Calculated properties

| compound | symmetry | case | measured | functional | result |
|---|---|---|---|---|---|
| GeAs (germanium monoarsenide) | No. 194 | - | - | r²SCAN | heat of formation -0.04 eV per atom |
| BaEr3Ir7Si7 | No. 129 | - | - | r²SCAN | volumetric mass density 11.09 g/cm3; N(EF) 0.345 per eV per atom |
| LuP2O2N3 | No. 14 | - | - | r²SCAN | bulk modulus B 125 GPa |
| Cs2TeI6 | Fm-3m | - | - | r²SCAN | shear elastic modulus 6 GPa; Young modulus 14 GPa |
| Ho3BiS6 | No. 206 | - | - | r²SCAN | atomic volume 25.8 A^3/atom |
| La7Pd3 | No. 186 | - | - | BEEF-vdW | atomic volume 31.4 A^3/atom |
| BaLaAlTiO6 | No. 131 | point defect Na_i | - | the study of a defect (r2SCAN, against HSE06's band edges, with one trapped carrier's self-interaction removed) | defect formation enthalpy at mid-gap EF under the growth conditions most favourable to the defect 3.12 eV; E_f(Na_i) at EF = E_VBM + Eg/2 with μ_Na at its elemental value 2.92 eV |
| Sc8WN10 | No. 12 | - | - | LDA | bulk modulus B 220 GPa |
| LaZr3N5 | No. 10 | - | - | HSE06 | computed VBM–CBM gap 0.37 eV |
| SnGe2I6 | No. 43 | point defect Te_I | - | the study of a defect (r2SCAN+rVV10, against HSE06's band edges, with one trapped carrier's self-interaction removed) | defect formation enthalpy at mid-gap EF under the growth conditions most favourable to the defect -0.24 eV |
| Cs2Co6Ni9In13Sb4 | No. 166 | - | - | r2SCAN+rVV10 | volumetric mass density 7.78 g/cm3; energy relative to the most stable decomposition products 101 meV/atom; cohesive energy 3.72 eV per atom; N(EF) 0.39 per eV per atom |
| Hf4ZnPb2C2 | No. 160 | - | - | r²SCAN | computed VBM–CBM gap 0.00 eV |
| Cu3TaSe2S2 | Pmn21 | - | - | r²SCAN | heat of formation -0.56 eV per atom |
| K2CuV2O8 | No. 4 | - | - | r2SCANh | computed VBM–CBM gap 2.44 eV |
| Pd16B3 | No. 15 | (001)-oriented surface | - | the study of adsorption in BEEF-vdW (on RPBE's structures) | σ_BEEF-vdW(ΔE_ads(H)) 0.10 eV; σ_BEEF-vdW(ΔE_ads(S)) 0.25 eV; BEEF-vdW ensemble uncertainty in the adsorption energy difference between H and S 0.22 eV |
| Y2Ni17 | No. 166 | - | Y2Ni17 (P63/mmc): saturation moment per atom 0.242 μB (magnetic measurement) | r²SCAN | net magnetic moment μ 0.47 Bohr magnetons per atom |